Computed values

Calculations on rock-salt LaTe (r2SCAN-relaxed structure) with PBEsol + Boltzmann transport with a constant relaxation time (remark: the same calculation in r2SCAN missed its lab check on Hall coefficients for a constant mean free path; without dispersion, so weakly bound layers or chains may lie too far apart) yield an ordinary Hall coefficient R0 in the weak-field limit at 295 K (negative for electron-like carriers) of -3.67 ×10⁻¹⁰ m³/C.
Calculations on a surface Ru atom (bonded to H and 9 Ru; level with the adsorbate-free surface's top heavy atom) beside intact adsorbed Hf(NEtMe)4 on bare Ru(0001) (coverage 0.63 per nm²) with RPBE ΔSCF on r2SCAN+rVV10 geometries (remark: its lab check passed, but had no case like this) yield a Ru 3d5/2 binding energy (referenced to the Fermi level, calibrated to one measured line) of 279.68 eV and a Ru 3d5/2 binding energy shift relative to the substrate peak of -0.31 eV.